1. bare Mo(110) vs. a-SiO<sub>2</sub> (4.1 OH/nm²), initial uptake of HfCl4 after the inhibitor bis(dimethylamino)dimethylsilane (100 Pa; a full layer wherever it stays), precursor at 10 Pa: transition-state theory on r2SCAN+rVV10 (no better than guessing on published processes) (remark: this method missed its lab check on sticking probabilities; first steps on ideal surfaces, not a film's selectivity; one patch of a glass that a learned potential made; the slab has a lower form; this approach missed its lab check on selectivity; uptake on Mo(110) is rough; uptake on SiO2 is rough) log10[uptake rate on Mo(110) / uptake rate on SiO<sub>2</sub>] at 150 °C -6.4, log10[uptake rate on Mo(110) / uptake rate on SiO<sub>2</sub>] at 250 °C -5.7, log10[uptake rate on Mo(110) / uptake rate on SiO<sub>2</sub>] at 350 °C -4.9